- ordered Ba0.5Sr0.5Mg2Cu2 in Cmmm: DFT (PBEsol) heat of formation 0.0 eV/atom
- ordered Ge0.5Sn0.5S0.75Se0.25 in Cm: N12 (remark: doubtful) conduction-band effective mass 0.37 m0
- S2 Se2 Sn1 Ti1 in P3m1, at 2 GPa: HSE06 hybrid DFT calculated energy band gap 0.7 eV
- Ti2HfC3 in Immm: r2SCAN meta-GGA electronic density of states near the Fermi level (within about 0.2 eV) 0.130 states/eV per atom, polarization-averaged intraband plasma energy 3.660 eV, product of resistivity and electron mean free path, averaged over directions 25.36 10⁻¹⁶ Ω m²
- Hf4PtZn in P4/mmm: DFT (PBEsol) basal-plane resistivity scaling figure of merit (ρ_0λ) 12.87 10⁻¹⁶ Ω m², ρλ along the c-axis 18.17 10⁻¹⁶ Ω m², ν (Hill average) 0.317, longitudinal acoustic velocity (polycrystalline average) 3.880 km/s, speed of sound (shear waves, polycrystal) 2.010 km/s, Debye temperature Θ_D from the average sound velocity 251.3 K
- In3BSbAs3 in Amm2: r2SCAN meta-GGA calculated energy band gap 0.0 eV
- Ni1 Si1 Zn1 in Pmmm: DFT (PBEsol) electronic density of states near the Fermi level (within about 0.2 eV) 0.422 states/eV per atom, mean Fermi velocity ⟨v_F⟩ 6.470 10⁵ m/s, Voigt–Reuss–Hill shear modulus 57.98 GPa, Hill-averaged Young's modulus 152.5 GPa, ν (Hill average) 0.315, longitudinal acoustic velocity (polycrystalline average) 5.911 km/s
- MgCu2SiSe4 in Pmn21: DFT (PBEsol) (remark: without LO-TO splitting) maximum zone-center phonon frequency (no LO-TO splitting) 410 cm^-1
- copper(I) dicyanamide in Cmcm, -2% biaxial strain in the (001) plane: rVV10 calculated smallest valence-to-conduction band gap at the same k-point 2.138 eV
- AlInGaBAs4 in Pm, at 3 GPa: r2SCAN meta-GGA cell volume per atom 21 A^3/atom
- Al2 S3 Se1 Zn1 in Cm: SevenNet-0 (machine-learned potential) cell volume per atom 22 A^3/atom
- Al1 Co2 Lu2 in Immm: SevenNet-l3i5 (machine-learned potential) cell volume per atom 17 A^3/atom
- Mg1 N1 Y3 in Pm-3m: HSE06 hybrid DFT Voigt–Reuss–Hill shear modulus 48.52 GPa, Hill-averaged Young's modulus 120.2 GPa, single-crystal elastic constant C11 120.9 GPa, single-crystal elastic constant C12 54.24 GPa, single-crystal elastic constant C44 62.40 GPa, ν (Hill average) 0.238
- CSe in Pnma, at 1 GPa: r2SCAN+D3(BJ) (remark: without LO-TO splitting) maximum zone-center phonon frequency (no LO-TO splitting) 1052 cm^-1
- Mg2 O6 Sr1 Te1 in R-3: DFT (PBEsol) cell volume per atom 13 A^3/atom
- KNaZn2P2 in P-3m1: HSE06 hybrid DFT conduction-band effective mass 0.19 m0